AlN in P63mc, No. 186, periodically ordered alloy containing 1 B_Al per 8 Al lattice sites, wurtzite-type, uncharged Al7BN8 cell in space group P3m1, [0001] tensile loading with all other stresses relaxed to zero / DFT-r2SCAN (remark: the structure may change to another form before the highest stress) / lateral strain ε_lat normal to the plane containing the load axis and [2-1-10] at 11.6% longitudinal tensile strain -1.5 % / lateral strain ε_lat normal to the plane containing the load axis and [2-1-10] at 12.8% longitudinal tensile strain -1.5 % / lateral strain ε_lat normal to the plane containing the load axis and [2-1-10] at 13.4% longitudinal tensile strain -1.5 % / lateral strain ε_lat normal to the plane containing the load axis and [2-1-10] at 13.8% longitudinal tensile strain -1.5 % / lateral strain ε_lat normal to the plane containing the load axis and [2-1-10] at 14.1% longitudinal tensile strain -1.7 %
PtSi in Pnma, MnP-type structure, axes b < a < c, in tension along [100], other stresses relaxed / DFT-r2SCAN (remark: in r2SCAN the structure is unstable, or nearly so, even before it's strained) / lateral strain ε_lat normal to the plane containing the load axis and [010] at 1% longitudinal tensile strain -0.2 % / lateral strain ε_lat normal to the plane containing the load axis and [010] at 2.5% longitudinal tensile strain -0.5 % / lateral strain ε_lat normal to the plane containing the load axis and [010] at 5% longitudinal tensile strain -0.9 % / lateral strain ε_lat normal to the plane containing the load axis and [010] at 7.5% longitudinal tensile strain -1.3 % / lateral strain ε_lat normal to the plane containing the load axis and [010] at 10% longitudinal tensile strain -1.5 % / lateral strain ε_lat normal to the plane containing the load axis and [010] at 11.5% longitudinal tensile strain -1.6 %
Si2Ta in P6222, No. 180, C40 structure, uniaxial tension along [10-10], all other stress components relaxed / DFT-r2SCAN / lateral strain in the [-12-10] direction at 1% elongation -0.1 % / lateral strain in the [-12-10] direction at 2.5% elongation -0.4 % / lateral strain in the [-12-10] direction at 5% elongation -0.8 % / lateral strain in the [-12-10] direction at 7.5% elongation -1.2 % / lateral strain in the [-12-10] direction at 10% elongation -1.7 % / lateral strain in the [-12-10] direction at 12.5% elongation -2.1 %
AsGa in F-43m, No. 216, periodically ordered alloy containing 1 N_As per 8 As lattice sites, neutral Ga8As7N supercell, space group F-43m, uniaxial tension along [111], all other stress components relaxed / DFT-r2SCAN (remark: the structure may change to another form before the highest stress) / lateral strain in the [1-10] direction at 6.6% elongation -0.7 % / lateral strain in the [1-10] direction at 9.1% elongation -0.9 % / lateral strain in the [1-10] direction at 11.6% elongation -1.1 % / lateral strain in the [1-10] direction at 14.1% elongation -1.2 % / lateral strain in the [1-10] direction at 16.6% elongation -1.4 % / lateral strain in the [1-10] direction at 19.1% elongation -1.4 %
Si in Fd-3m, No. 227, periodically ordered alloy containing 1 Se_Si per 16 Si lattice sites, neutral Si15Se supercell, space group R3m, uniaxial tension along [111], all other stress components relaxed / DFT-r2SCAN (remark: the cell distorts with no load, and only one orientation of that was followed; a metastable form, as the cell has a lower one with no load) / lateral strain in the [1-10] direction at 15% elongation -2.0 % / lateral strain in the [1-10] direction at 16.3% elongation -2.0 % / lateral strain in the [1-10] direction at 17.5% elongation -2.0 % / lateral strain in the [1-10] direction at 18.1% elongation -2.0 % / lateral strain in the [1-10] direction at 18.8% elongation -1.9 % / lateral strain in the [1-10] direction at 20% elongation -1.8 %
RuSi in Pm-3m, No. 221, relaxed [100] tensile loading at a fixed hydrostatic pressure of 4 GPa, with the pressurized crystal as the stress and strain reference / DFT-r2SCAN / lateral strain in the [010] direction at 1% elongation -0.2 % / lateral strain in the [010] direction at 2.5% elongation -0.5 % / lateral strain in the [010] direction at 5% elongation -1.0 % / lateral strain in the [010] direction at 7.5% elongation -1.6 %
Mo in Im-3m, No. 229, periodically ordered alloy containing 1 Re_Mo per 16 Mo lattice sites, neutral Mo15Re supercell, space group Pm-3m, uniaxial tension along [100], transverse stresses relaxed / DFT-r2SCAN / lateral strain in the [010] direction at 13.8% elongation -3.8 % / lateral strain in the [010] direction at 15% elongation -4.4 %
MoP in P-6m2, No. 187, WC structure, under uniaxial tensile stress along [0001] / DFT-r2SCAN (remark: past the first instability in r2SCAN) / lateral strain ε_lat normal to the plane containing the load axis and [2-1-10] at 17.5% longitudinal tensile strain -5.9 % / lateral strain ε_lat normal to the plane containing the load axis and [2-1-10] at 20% longitudinal tensile strain -6.8 % / lateral strain ε_lat normal to the plane containing the load axis and [2-1-10] at 22.5% longitudinal tensile strain -7.7 % / lateral strain ε_lat normal to the plane containing the load axis and [2-1-10] at 25% longitudinal tensile strain -8.5 % / lateral strain ε_lat normal to the plane containing the load axis and [2-1-10] at 27.5% longitudinal tensile strain -9.2 % / lateral strain ε_lat normal to the plane containing the load axis and [2-1-10] at 30% longitudinal tensile strain -9.9 %
W in Im-3m, ordered alloy with Zn on 1 of 16 W sites, neutral W15Zn cell of symmetry Pm-3m, in tension along [100], other stresses relaxed / DFT-r2SCAN / lateral strain in the [010] direction at 15% elongation -4.8 % / lateral strain in the [010] direction at 16.2% elongation -5.3 % / lateral strain in the [010] direction at 17.5% elongation -5.9 %
SiO2 in P41212, α-cristobalite structure, in tension along [110], other stresses relaxed / DFT-r2SCAN (remark: the structure may change to another form before the highest stress; past the peak, where the crystal may have given way; past the first instability in r2SCAN) / lateral strain ε_lat normal to the plane containing the load axis and [001] at 55% longitudinal tensile strain -25.2 %
OZn in P63mc, No. 186, wurtzite phase, under uniaxial compressive stress in the [2-1-10] direction / DFT-r2SCAN (remark: past the first instability in r2SCAN) / lateral strain in the [0001] direction at 14% axial compression 3.1 % / lateral strain in the [0001] direction at 16% axial compression 3.5 % / lateral strain in the [0001] direction at 18% axial compression 3.7 % / lateral strain in the [0001] direction at 20% axial compression 4.0 % / lateral strain in the [0001] direction at 22% axial compression 4.3 % / lateral strain in the [0001] direction at 24% axial compression 4.7 %
TaAl3 in I4/mmm, D022 structure, in compression along [100], other stresses relaxed / DFT-r2SCAN / lateral strain normal to both the load axis and [010] at 0.8% axial compression 0.1 % / lateral strain normal to both the load axis and [010] at 2% axial compression 0.3 % / lateral strain normal to both the load axis and [010] at 4% axial compression 0.7 % / lateral strain normal to both the load axis and [010] at 6% axial compression 1.1 % / lateral strain normal to both the load axis and [010] at 8% axial compression 1.6 % / lateral strain normal to both the load axis and [010] at 10% axial compression 2.2 %
CSi in F-43m, No. 216, under [111] uniaxial compressive stress / DFT-r2SCAN / lateral strain in the [1-10] direction at 0.8% axial compression 0.1 % / lateral strain in the [1-10] direction at 2% axial compression 0.2 % / lateral strain in the [1-10] direction at 4% axial compression 0.4 % / lateral strain in the [1-10] direction at 6% axial compression 0.7 % / lateral strain in the [1-10] direction at 8% axial compression 1.0 % / lateral strain in the [1-10] direction at 10% axial compression 1.3 %
BeO in P63mc, No. 186, wurtzite phase, under uniaxial tensile stress in the [2-1-10] direction / DFT-r2SCAN / lateral strain in the [0001] direction at 15% elongation -2.3 % / lateral strain in the [0001] direction at 17.5% elongation -2.7 % / lateral strain in the [0001] direction at 20% elongation -3.2 %
BN in P63/mmc, No. 194, layered hexagonal, tensile strain along [2-1-10], remaining stress components relaxed to zero / r2SCAN+rVV10 / lateral strain ε_lat normal to the plane containing the load axis and [0001] at 15% longitudinal tensile strain -2.6 % / lateral strain ε_lat normal to the plane containing the load axis and [0001] at 17.5% longitudinal tensile strain -3.0 % / lateral strain ε_lat normal to the plane containing the load axis and [0001] at 18.8% longitudinal tensile strain -3.1 % / lateral strain ε_lat normal to the plane containing the load axis and [0001] at 20% longitudinal tensile strain -3.2 % / lateral strain ε_lat normal to the plane containing the load axis and [0001] at 22.5% longitudinal tensile strain -3.5 %
Ni3Si in Pm-3m, L12 structure, in tension along [111], other stresses relaxed / DFT-r2SCAN / lateral strain ε_lat normal to the plane containing the load axis and [1-10] at 1% longitudinal tensile strain -0.2 % / lateral strain ε_lat normal to the plane containing the load axis and [1-10] at 2.5% longitudinal tensile strain -0.6 % / lateral strain ε_lat normal to the plane containing the load axis and [1-10] at 5% longitudinal tensile strain -1.0 % / lateral strain ε_lat normal to the plane containing the load axis and [1-10] at 7.5% longitudinal tensile strain -1.4 %
AlP in F-43m, No. 216, under uniaxial tension along [111], all other stress components relaxed / DFT-r2SCAN / lateral strain in the [1-10] direction at 15% elongation -1.8 % / lateral strain in the [1-10] direction at 17.5% elongation -1.9 % / lateral strain in the [1-10] direction at 20% elongation -1.8 %
Ru in P63/mmc, ordered alloy with Ge on 1 of 16 Ru sites, neutral Ru15Ge cell of symmetry P-6m2, in tension along [0001], other stresses relaxed / DFT-r2SCAN (remark: run without spin, though a magnetic state lies lower at the highest stress) / lateral strain in the [2-1-10] direction at 11.2% elongation -2.2 % / lateral strain in the [2-1-10] direction at 12.5% elongation -2.4 % / lateral strain in the [2-1-10] direction at 15% elongation -2.9 %
IrSi in Pnma, MnP-type structure, axes b < a < c, in tension along [010], other stresses relaxed / DFT-r2SCAN / lateral strain ε_lat normal to the plane containing the load axis and [100] at 15% longitudinal tensile strain -6.9 %
Al3Ni2 in P-3m1, No. 164, D5₁₃ structure, uniaxial tension along [0001], all other stress components relaxed / DFT-r2SCAN / lateral strain in the [2-1-10] direction at 15% elongation -2.9 % / lateral strain in the [2-1-10] direction at 17.5% elongation -3.3 % / lateral strain in the [2-1-10] direction at 20% elongation -3.7 % / lateral strain in the [2-1-10] direction at 22.5% elongation -4.1 % / lateral strain in the [2-1-10] direction at 25% elongation -4.5 %
Si2Ti in P6222, No. 180, C40 structure, uniaxial tension along [10-10], all other stress components relaxed / DFT-r2SCAN / lateral strain in the [-12-10] direction at 1% elongation -0.1 % / lateral strain in the [-12-10] direction at 2.5% elongation -0.3 % / lateral strain in the [-12-10] direction at 5% elongation -0.6 % / lateral strain in the [-12-10] direction at 7.5% elongation -1.0 % / lateral strain in the [-12-10] direction at 10% elongation -1.3 % / lateral strain in the [-12-10] direction at 12.5% elongation -1.6 %
Cu in Fm-3m, No. 225, periodically ordered alloy containing 1 Ni_Cu per 16 Cu lattice sites, neutral Im-3m Cu15Ni cell, [110] uniaxial tensile loading, all other stresses relaxed to zero / DFT-r2SCAN / lateral strain in the [001] direction at 10% elongation -9.9 %
HfSi2 in Cmcm, No. 63, C49 (axes c < a < b), relaxed uniaxial tension in the [010] direction / DFT-r2SCAN / lateral strain ε_lat normal to the plane containing the load axis and [100] at 30% longitudinal tensile strain -5.3 %
Al2Pt in Fm-3m, No. 225, fluorite structure, uniaxial tension along [110], all other stress components relaxed / DFT-r2SCAN (remark: past the first instability in r2SCAN) / lateral strain in the [001] direction at 17.5% elongation -3.7 %